DFT results

Calculations on bis(ethylcyclopentadienyl)ruthenium adsorbed on amino-functionalized HfO2(001) (monoclinic phase, μ-NH2 coverage 3.8/nm², μ-OH coverage 3.8/nm²) (1.06 nm² cell) with optB88-vdW//r²SCAN+rVV10 (remark: not checked against measurements; crowded by its periodic images; the slab has a lower form) yield an adsorption energy of the intact molecule, negative when bound of -1.12 eV.